{"formula": "B2 RhHo", "xc": "r2SCAN", "remark": "metallic, and in good metals electrons carry most of the heat", "Wiedemann–Franz estimate of κ_e at T = 300 K [W/mK]": 120, "Pugh's ratio B/G": 3.21, "longitudinal sound velocity [km/s]": 3.92, "transverse sound velocity [km/s]": 1.84, "average speed of sound [km/s]": 2.07, "T_Debye [K]": 229, "κ_L,min [W/mK]": 0.59}
{"formula": "Ti6AuAs2", "sg": "P-62m", "xc": "r2SCAN", "remark": "metallic, and in good metals electrons carry most of the heat", "Wiedemann–Franz estimate of κ_e at T = 300 K [W/mK]": 15, "Pugh's ratio B/G": 1.96, "longitudinal sound velocity [km/s]": 5.88, "transverse sound velocity [km/s]": 3.24, "average speed of sound [km/s]": 3.61, "T_Debye [K]": 422, "κ_L,min [W/mK]": 1.1}
{"formula": "IrNi₅", "sg": "P6̄2m", "xc": "r2SCAN", "remark": "metallic, and in good metals electrons carry most of the heat", "κ_e at 300 K (Wiedemann–Franz, PBEsol) [W/mK]": 41, "Pugh's ratio B/G": 2.60, "longitudinal sound velocity [km/s]": 5.53, "transverse sound velocity [km/s]": 2.79, "average speed of sound [km/s]": 3.12, "T_Debye [K]": 415, "κ_L,min [W/mK]": 1.2}
{"formula": "Pt₃RhCa₂", "sg": "R3̄m", "xc": "r2SCAN", "remark": "metallic, and in good metals electrons carry most of the heat", "Wiedemann–Franz estimate of κ_e at T = 300 K [W/mK]": 48, "Pugh's ratio B/G": 2.10, "longitudinal sound velocity [km/s]": 4.56, "transverse sound velocity [km/s]": 2.46, "average speed of sound [km/s]": 2.75, "T_Debye [K]": 310, "κ_L,min [W/mK]": 0.76}